First-principles data

crystal, space group, system, theory, remark, result
Y-Nb-Pd compound YNb₂Pd₉, P4/mmm, -, DFT-r2SCAN, -, density of electronic states g(E) within roughly 0.4 eV on either side of the Fermi level 0.881 states/eV per atom
Ag-Al compound Ag₄Al₃, Cm, "(010) face, thickness t = 4.4 Å", DFT-PBEsol, -, surface energy 1.16 J m-2
titanium nitride Ti₅N₂, P1̄, "neutral Ti vacancy defect (VTi) (site 2 of 3), supercell size: 28 atoms", MS-PBEl, -, density of electronic states g(E) within roughly 0.4 eV on either side of the Fermi level 0.715 states/eV per atom
Pt-Pd-Zn compound Pt₅PdZn₄, P4/mmm, -, DFT-HSE06, doubtful: it includes the strain energy of another functional's geometry, formation enthalpy -0.60 eV per atom
Ta-Co-Al compound Ta₄CoAl, P4/mcc, "neutral O at an interstitial site (Oᵢ), pure-element reservoirs, 24-atom supercell", DFT-PBEsol, -, formation enthalpy -2.65 eV
ordered TiPtS₁.₅Se₂.₅, Pm, "S-site As (AsS) (site 3 of 3), substitution level 1/6", OFR2, -, density of electronic states g(E) within roughly 0.4 eV on either side of the Fermi level 0.363 states/eV per atom
titanium ruthenium germanide TiRu₄Ge₃, I4/mmm, "(100) face, thickness t = 4.2 Å", r²SCAN+SOC, -, density of electronic states g(E) within roughly 0.2 eV on either side of the Fermi level 0.927 states/eV per atom
Sc₄CS₃, Cmmm, -, BLYP, -, formation enthalpy -1.68 eV per atom
Fe-Co-Ga compound FeCo₂Ga, Fm3̄m, "Fe-site Al (AlFe), substitution level 1/8", DFT-r2SCAN, -, ΔE_sub -0.08 eV
CaLaNi4Ge2, P-6m2, "(11-20) surface, 10.2 Å film", PET-OMat-S (machine-learned potential), -, surface energy 1.19 J m-2
strontium bismuth oxide SrBi₂O₄, C2/m, -, DFT-HSE06, -, theoretical max. energy gap near EF 3.412 eV; theoretical occupied-unoccupied gap 3.412 eV
ordered PdIn₀.₅Ga₀.₅(110) slab, P4/mmm, thickness t = 8.7 Å, PET-MAD-S 1.6 (machine-learned potential), -, surface energy 0.89 J m-2
ordered In₀.₅GaAl₀.₅O₃(010) slab, C2/c, thickness t = 9.0 Å, SevenNet-0 (machine-learned potential), -, surface energy 1.00 J m-2
molybdenum tungsten oxide MoWO₃, R3c, -, DFT-r2SCAN, -, average volume per atom 10.6 Å³/atom
palladium selenide Pd₂Se₃, R3̄c, "neutral Se on the Pd site (SePd), supercell size: 30 atoms", HSE12s, -, density of electronic states g(E) within roughly 0.4 eV on either side of the Fermi level 0.413 states/eV per atom
Ni-In compound Ni₃In, P6₃/mmc, "In-site Ga (GaIn), substitution level 1/6", BLYP, "doubtful: the average over energy may be far from the value at the Fermi level itself, and can even change the other way", electron spin polarization in an energy window around EF -19.31 %
cadmium tin oxide Cd₂SnO₄, C2/m, -, DFT (LDA), without LO-TO splitting, highest optical phonon frequency at Γ 633 cm⁻¹
barium zirconium iron oxide Ba₃ZrFe₂O₉, P3̄m1, "O-site S (SO) (next to 2 Fe), doped with 11.1% sulfur", HISS, "doubtful: the moment doesn't fit the electron count, so bands are partly filled on this k-mesh", theoretical max. energy gap near EF 0.298 eV; theoretical occupied-unoccupied gap 0.000 eV; total spin magnetic moment of the cell 8.5 Bohr magnetons; maximum site-projected spin moment 3.917 Bohr magnetons
Nb-Co-In compound Nb₂Co₂In, P4/mbm, "(100) face, thickness t = 14.0 Å", DFT-PBEsol, -, WF 4.21 eV
In₃Al₂N₃P₂, Cm, "In-site Pb (PbIn) (site 2 of 3), substitution level 1/9", SG4, doubtful: it includes the strain energy of another functional's geometry, ΔE_sub 1.74 eV
ordered Cs₀.₅Rb₀.₅YSe₂, P6̄m2, -, DFT-HSE06, -, formation enthalpy -1.96 eV per atom
Y-Rh-Bi compound YRhBi₂, C2/m, -, PET-OMat-S (machine-learned potential), -, bulk modulus B0 56 GPa
LaPd2Au, Pmma, "Ba substituting for La, 1 in 8", DFT-PBEsol, -, density of electronic states g(E) within roughly 0.4 eV on either side of the Fermi level 0.385 states/eV per atom
chalcopyrite CdGeAs2, I-42d, "Ni substituting for Cd, 1 in 8", DFT-r2SCAN, "doubtful: the moment doesn't fit the electron count, so bands are partly filled on this k-mesh", total spin magnetic moment of the cell 1.777 Bohr magnetons; maximum site-projected spin moment 0.904 Bohr magnetons